Simulation summary

At the rev-vdW-DF2 level, atomic H on acac-precovered Rh(111) (1.9 acac/nm²) (1.57 nm² cell, acac: acetylacetonate) (remark: this method missed its lab check on clean surfaces; the clean surface's cell may differ in width) shows an adsorption energy penalty vs. the clean surface (positive = weaker binding) of 0.10 eV.
According to RPBE//rev-vdW-DF2, CH$_{3}$-precovered Mo(110) (3.6 CH$_{3}$ per nm²) with adsorbed Al(CH$_{3}$)$_{3}$ (simulation cell of 1.12 nm² in the surface plane) (remark: the same calculation in rev-vdW-DF2 missed its lab check on clean surfaces; an adsorbed state may be short-lived) has an adsorption energy penalty vs. the clean surface (positive = weaker binding) of 0.62 eV.